a-Sn-Zn-O (Sn:Zn = 1:1) containing an H_i defect was studied in DD-PBE0 + transition-state theory with r²SCAN prefactors (remark: a learned potential made the glass; the activation energy is too high, to judge by measurements on In-Ga-Zn oxides), where its standard deviation over samples of the activation energy of the defect's diffusivity (charge +1, 100 to 400 °C) equals 0.14 eV.